Formula & Space group & Case & observed & Functional & Remark & Result \\
\hline
stannite Cu₂HgSnTe₄ & - & - & - & PBE0 & - & calculated max. energy gap near E$_F$ 0.937 eV; calculated ε(lowest unoccupied) − ε(highest occupied) 0.937 eV \\
lithium niobate-type MgTiO$_3$ & - & Ge$_{Mg}$ defect, site fraction 1/8 & undoped MgTiO3 (geikielite, R-3): band gap = 3.7 eV & r²SCAN+D3(BJ)-ATM & doubtful & calculated max. energy gap near E$_F$ 2.235 eV \\
Cd3 Mg1 S2 Se2 & Amm2 & Te$_{Se}$ defect, site fraction 1/8 & - & HSE06 & - & calculated max. energy gap near E$_F$ 1.931 eV; calculated ε(lowest unoccupied) − ε(highest occupied) 1.931 eV \\
Ba2 I6 K1 Tl1 & R3 & neutral Va$_{Ba}$ defect (site 2 of 2), simulation box of 30 atoms & - & HSE06 & - & calculated max. energy gap near E$_F$ 3.088 eV; calculated ε(lowest unoccupied) − ε(highest occupied) 1.634 eV \\
Bi2 Ge3 O9 & P6$_3$/m & Cd$_{Bi}$ defect, site fraction 1/4 & - & DD-r²SCANH & - & calculated max. energy gap near E$_F$ 3.689 eV; calculated ε(lowest unoccupied) − ε(highest occupied) 0.835 eV; M$_{tot}$ per cell 1 μB; largest local magnetic moment (spin contribution) 0.188 μB \\
Ga1 Mg1 Nb1 Os1 & F$\bar{4}$3m & neutral Mg$_{Ga}$ defect, simulation box of 32 atoms & - & WC & - & calculated max. energy gap near E$_F$ 0.243 eV; calculated ε(lowest unoccupied) − ε(highest occupied) 0.000 eV \\
LN-type ZnSnO$_3$ & - & Sc$_{Sn}$ defect, site fraction 1/8 & undoped ZnSnO3 (R3c): band gap = 3.4 eV & HSE06 & doubtful: the k-mesh, or the interpolation on it, may be too coarse & calculated max. energy gap near E$_F$ 3.312 eV \\
Al2 In2 N7 Sc3 & R$\bar{3}$m & Zn$_{In}$ defect, dopant: Zn, 16.7% & - & optPBE-vdW & - & calculated max. energy gap near E$_F$ 0.662 eV; calculated ε(lowest unoccupied) − ε(highest occupied) 0.000 eV \\